Simulation summary

YSc3In2N6 (space group Amm2), neutral N vacancy (next to 1 In and 5 Sc), 24-atom cell by r2SCAN0 -> computed width of the largest electronic gap close to E_F 1.433 eV, computed highest occupied to lowest unoccupied eigenvalue gap 0.000 eV
Pb3SSeTe (space group P3m1), neutral Pb antisite on the Te site (site 1 of 2), 36-atom supercell, elemental reference states by PBEsol (remark: doubtful) -> formation enthalpy 2.3 eV